- RhIr<sub>6</sub>V (No. 123), H<sub>i</sub><sup>0</sup>, 32-atom simulation cell, with respect to the elemental phases: DFT (PBEsol) defect formation enthalpy ΔH<sub>f</sub> 0.4 eV
- GaFeCsF<sub>6</sub> (No. 149), V<sub>F</sub><sup>0</sup>, 27-atom simulation cell, with respect to the elemental phases: r2SCAN meta-GGA defect formation enthalpy ΔH<sub>f</sub> 5.2 eV
- ZrNiCu4 (F-43m), neutral Zr vacancy, 24-atom cell, from the pure elements: DFT (PBEsol) defect formation enthalpy ΔH<sub>f</sub> 4.1 eV
- Cu<sub>6</sub>YO<sub>8</sub> (No. 225), V<sub>Y</sub><sup>0</sup>, 60-atom simulation cell, with respect to the elemental phases: DFT-LDA (remark: doubtful: it includes the strain energy of another functional's geometry) defect formation enthalpy ΔH<sub>f</sub> 12.7 eV